Simulation summary

Crystal & Space group & Functional & Result \\
\hline
Fe2Nd2O3Se2 & I4/mmm & DFT-r2SCAN & mn* parallel to the (001) plane 17 mₑ \\
Mg14MnCrO16 & Pmmm & r²SCAN+U & electron effective mass along the a axis 0.98 mₑ \\
Cs3BaAs2O8 & C2/m & DFT-r2SCAN & electron effective mass at 3° from [101] 1.6 mₑ; electron mass parallel to the b-axis 34 mₑ; electron effective mass at 20° from [10−1] 36 mₑ \\
Ag5HgCl12 & P-1 & r²SCAN+rVV10 & electron effective mass at 10° from c* 14 mₑ; electron effective mass at 6° from [110] 21 mₑ \\
RbCo2SbCl8 & R-3 & r²SCAN+U+rVV10 & mn* parallel to the (001) plane 7.9 mₑ \\
NiCu2Tl2F6 & C2/m & r²SCAN+U & electron effective mass at 6° from c* 0.63 mₑ; electron mass parallel to the b-axis 0.67 mₑ; effective electron mass at 6° to the a direction 0.93 mₑ \\
strontium tungstate (SrWO4) & P4/nbm & DFT-r2SCAN & mn* parallel to the (001) plane 1.6 mₑ; conduction-band effective mass along c 1.3 mₑ \\
C14H10ClN3O4 & P-1 & r²SCAN+rVV10 & electron effective mass at 21° from [1−10] 12 mₑ \\
PdTeBrCl & P-1 & r²SCAN+rVV10 & electron effective mass at 23° from [1−10] 0.37 mₑ; electron effective mass at 15° from [111] 0.89 mₑ; electron effective mass at 18° from [11−1] 1.1 mₑ \\
CsReF8 & P4/nmm & DFT-r2SCAN & conduction-band effective mass along c 5.2 mₑ \\
C26H26F6N8O6Si & P-1 & r²SCAN+rVV10 & effective electron mass at 2° to the a direction 3.8 mₑ; electron effective mass at 15° from c* 7.2 mₑ \\
GeSF2 & Pnna & r²SCAN+rVV10 & electron effective mass along the a axis 0.45 mₑ; electron mass parallel to the b-axis 0.53 mₑ; conduction-band effective mass along c 0.70 mₑ \\
RbOsO4F & C2/m & DFT-r2SCAN & electron effective mass at 16° from [10−1] 21 mₑ; electron effective mass at 8° from [101] 28 mₑ \\
cotunnite-type lead bromide & - & r²SCAN+rVV10 & electron mass parallel to the b-axis 0.51 mₑ; electron effective mass along the a axis 1.0 mₑ; conduction-band effective mass along c 1.1 mₑ \\
C6H22N4O16P4Zn4 & P-1 & r²SCAN+rVV10 & electron effective mass at 14° from [111] 0.55 mₑ; effective electron mass at 15° to the a direction 0.77 mₑ; electron effective mass at 14° from [01−1] 1.1 mₑ \\
Rb7O2Br3 & I4/mmm & r²SCAN+rVV10 & mn* parallel to the (001) plane 0.39 mₑ; conduction-band effective mass along c 0.43 mₑ \\